Simulation summary

* WO3 (P-421m): r²SCAN ΔE_f -2.31 eV/atom [experiment: WO3 (P21/c): formation enthalpy -843.4 kJ/mol]